Calculated properties

Ni3TaTi2Ge3 (space group Amm2, no. 38) was studied in PBEsol, where its density equals 9.076 g/cm³, its mean distance to the nearest neighbour equals 2.446 Å, its lattice constant a equals 3.679 Å, its lattice constant b equals 10.73 Å, its lattice constant c equals 6.214 Å and its mean distance from Ni to its 4 nearest neighbours equals 2.388 Å. Zn2CuMgO4 (space group Pm, no. 6) was studied in LDA, where its density equals 5.181 g/cm³, its mean distance to the nearest neighbour equals 1.931 Å, its lattice constant a equals 5.087 Å, its lattice constant b equals 3.199 Å, its lattice constant c equals 11.13 Å and its β of the conventional cell equals 90.11 °. Within PBEsol, Cd10SeSTe8 (space group Pm) is found to have a density of 5.807 g/cm³, a mean distance to the nearest neighbour of 2.725 Å, a lattice constant a of 7.793 Å, a lattice constant b of 4.510 Å, a lattice constant c of 18.53 Å and a β of the conventional cell of 97.99 °. Cd6S4TeSe (space group Cm, no. 8) was studied in r²SCAN, where its density equals 6.301 g/cm³, its mean distance to the nearest neighbour equals 2.706 Å, its lattice constant a equals 17.33 Å, its lattice constant b equals 3.953 Å, its lattice constant c equals 7.973 Å and its β of the conventional cell equals 103.1 °. TaNb3N4Br4 (space group P3m1) was studied in PBE+D3(BJ), where its density equals 6.737 g/cm³, its mean distance to the nearest neighbour equals 2.254 Å, its lattice constant a equals 3.273 Å, its lattice constant c equals 22.20 Å, its mean distance from Nb to its 3 nearest neighbours equals 2.247 Å and its mean distance from Ta to its 3 nearest neighbours equals 2.049 Å. TiZr2PbBa2O9 (space group P3m1, no. 156) was studied in PBE, where its density equals 6.631 g/cm³, its mean distance to the nearest neighbour equals 2.172 Å, its lattice constant a equals 5.854 Å, its lattice constant c equals 7.223 Å and its mean distance from Ba to its 3 nearest neighbours equals 2.861 Å. MoTaW14 (space group I-42m, no. 121) was studied in PBEsol, where its density equals 18.47 g/cm³, its mean distance to the nearest neighbour equals 2.581 Å, its lattice constant a equals 7.134 Å, its lattice constant c equals 10.07 Å, its mean distance from Mo to its 14 nearest neighbours equals 2.923 Å and its mean distance from Ta to its 14 nearest neighbours equals 2.938 Å. Within PBE, Si4GeC3 (space group P-43m, no. 215) is found to have a density of 3.567 g/cm³, a mean distance to the nearest neighbour of 2.005 Å, a lattice constant a of 4.686 Å, a mean distance from C to its 4 nearest neighbours of 1.975 Å and a mean distance from Ge to its 4 nearest neighbours of 2.213 Å. Within PBE, ZnCdTeSe (space group Pmm2) is found to have a density of 5.393 g/cm³, a mean distance to the nearest neighbour of 2.612 Å, a mean distance from Cd to its 4 nearest neighbours of 2.760 Å and a mean distance from Zn to its 4 nearest neighbours of 2.604 Å. ordered Sn0.25Si0.25Ge0.5 (space group Pmm2, no. 25) was studied in r²SCAN, where its density equals 4.859 g/cm³, its mean distance to the nearest neighbour equals 2.493 Å, its mean distance from Sn to its 4 nearest neighbours equals 2.594 Å and its mean distance from Si to its 4 nearest neighbours equals 2.515 Å. GaBiO3 (space group R32, no. 155) was studied in PBEsol, where its density equals 8.432 g/cm³, its mean distance to the nearest neighbour equals 2.077 Å, its lattice constant a equals 5.564 Å, its lattice constant c equals 14.40 Å and its mean distance from Ga to its 6 nearest neighbours equals 2.050 Å. ordered Hf0.5Zr0.5Nb2CN2 (space group C2/m, no. 12) was studied in r²SCAN, where its density equals 8.787 g/cm³, its mean distance to the nearest neighbour equals 2.202 Å, its lattice constant a equals 5.524 Å, its lattice constant b equals 9.475 Å, its lattice constant c equals 5.520 Å and its β of the conventional cell equals 109.3 °.